PBEsol predicts that planar-constrained hexagonal h-AlN with 16.7% of the cations replaced by Y (zero external stress, random alloy modelled by one Al₄₀Y₈N₄₈ SQS) (remark: not checked against measurements) has a lattice parameter a of 3.408 Å and a unit-cell parameter c of 4.357 Å.